Calculated properties

crystal	symmetry	functional	ΔG_OH* [eV]	O₂ evolution overvoltage [V]	Gibbs free energy change for converting adsorbed OH to adsorbed O [eV]	absolute difference between 1.6 eV and the free energy change of the OH-to-O step [eV]
Ba3Ir2O9	R-3c	DFT (r2SCAN)	1.75	1.21	0.69	0.91
Y3VO6	R-3	r²SCAN+U	-0.11	1.43	0.37	1.23